Simulation summary

Task: estimate the HSE06 hybrid DFT result for a (110) slab of tetragonal Sc5PdGa4 (P4/mmm) (4.7 Å thick) (remark: doubtful: it includes the strain energy of another functional's geometry).
Answer: E_surf 1.3 J/m2